| Formula | Space group | Functional | Result |
|---|---|---|---|
| CdCu4In | F-43m, no. 216 | DFT (LDA) | density of states within about 0.2 eV of the Fermi level 0.399 states/eV per atom |
| TaGe | P2_13, no. 198 | AM05 | density of states within about 0.2 eV of the Fermi level 0.321 states/eV per atom |
| SnGeO3 | Cmcm, no. 63 | DFT (r2SCAN) | mean electron effective mass 0.40 m_e |
| Mo4Al2CN | P-31m, no. 162 | DFT (r2SCAN) | formation energy -0.21 eV/atom |